Computed values

CsCl-type HfIr (110) by GGA-PBEsol => workfunction 4.06 eV
TlHf2S4 (P2/c) by r²SCAN => volume 25.7 A^3/atom
CaHg3Cd3O6(OH)Cl (C2/m) by r2SCAN+rVV10 => formation enthalpy -1.22 eV atom⁻¹
K7Ga9S16 (P1) by HSE => theoretical bandgap energy 3.44 eV
La7Se10 (Cc) by r²SCAN => D_calc 6.17 g cm⁻³, ΔE vs. competing phases 18 meV atom⁻¹, cohesive energy 5.42 eV atom⁻¹, total DOS at the Fermi energy 0.47 per eV per atom
TiWN3 (Cmcm) by GGA-PBEsol => formation enthalpy -0.93 eV atom⁻¹
PbCeSi2O8 (I-4m2) by r²SCAN => net spin moment 0.00 μB per atom
InGa2Te3 (C2/m) by r2SCAN+rVV10 => D_calc 5.37 g cm⁻³, ΔE vs. competing phases 2 meV atom⁻¹, cohesive energy 3.11 eV atom⁻¹
YThN2 (R-3m) by r²SCAN => K0 171 GPa
YIn7Ge7O24(CO4) (P1) by r²SCAN => formation enthalpy -1.88 eV atom⁻¹
Hf15Ti47TaSi (Pm), compare: mixture by GGA-PBEsol => V_PBEsol 17.81 A^3/atom, E_f (PBEsol) 0.010 eV atom⁻¹
Pt6CuGa (110) (Fm-3m) by r²SCAN => workfunction 5.01 eV
Mn3Nb8O16 (P-1) by r²SCAN => D_calc 5.69 g cm⁻³, ΔE vs. competing phases 58 meV atom⁻¹, cohesive energy 6.41 eV atom⁻¹
ordered Cd0.5Zn0.5O (R-3m) by the study of doping limits (r2SCAN, against HSE06's band edges) => EC − EF at the n-type doping limit -1.17 eV, VBM-referenced Fermi energy at the hole-doping limit 0.70 eV
Na2AuAs (Cmcm) by r²SCAN => elastic shear modulus 18 GPa, Young's modulus 45 GPa
Sm3AsS3 (R3c) by r2SCAN+rVV10 => D_calc 6.64 g cm⁻³, ΔE vs. competing phases 26 meV atom⁻¹
Mn2InN (I4/mmm) by r²SCAN => highest magnetic moment on any atom 3.44 μB, saturation magnetisation μ_0M_s 0.00 T, magnitude of the spin polarization at the Fermi level 0.00 %, energy gain of the FM state over the most stable alternative spin configuration -258 meV per magnetic atom
Cu2Mg8S9 (P-31m) by r2SCAN+rVV10 => D_calc 3.11 g cm⁻³, ΔE vs. competing phases 52 meV atom⁻¹, cohesive energy 4.07 eV atom⁻¹
tantalum(V) oxide (I4/mmm) by HSE => theoretical bandgap energy 2.61 eV [measured: Ta2O5 (phase not stated): band gap = 3.9 eV]
CaCuSbS3 (Pmn21) by r2SCAN+rVV10 => D_calc 4.14 g cm⁻³, ΔE vs. competing phases 48 meV atom⁻¹, cohesive energy 4.06 eV atom⁻¹
Li4MgIn2GeTe4Se4 (P-42m) by r2SCAN+rVV10 => volume 27.9 A^3/atom
Zn2NCl (Pna21) by r2SCAN+rVV10 => net spin moment 0.00 μB per atom
LaNdCu2O2Se2 (Pmma) by HSE (remark: 4f levels left out) => theoretical bandgap energy 2.56 eV
EuUS2 (P4/nmm) by r²SCAN => formation enthalpy -2.07 eV atom⁻¹
Cu13BeO (P-3m1) by r²SCAN => formation enthalpy -0.33 eV atom⁻¹
Ca4Fe14O25 (P321), (0001) surface by r2SCAN+U (remark: may be polar) => surface energy γ 1.32 J/m²
InAl2Sb3 (Cmc21) by DD-r2SCANH with spin-orbit coupling => theoretical bandgap energy 1.26 eV
NbNi8InGa6 (110) (Pm-3m) by RPBE => RPBE ΔE_ads(*C) 2.02 eV
CaHf3N4 (Cmmm) by r²SCAN => elastic shear modulus 176 GPa, Young's modulus 423 GPa
LuCuO3 (Cmcm) by r2SCAN+U+rVV10 (remark: the magnetic order is undecided) => highest magnetic moment on any atom 0.37 μB, saturation magnetisation μ_0M_s 0.13 T, magnitude of the spin polarization at the Fermi level 11 %, energy gain of the FM state over the most stable alternative spin configuration -0.2 meV per magnetic atom
β-Zn2V2O7 (C2/m), (13-1) surface by r²SCAN (remark: perhaps lowered by a distortion) => surface energy γ 0.64 J/m²
Li2BiSbO6 (P2/c) by r²SCAN => volume 11.5 A^3/atom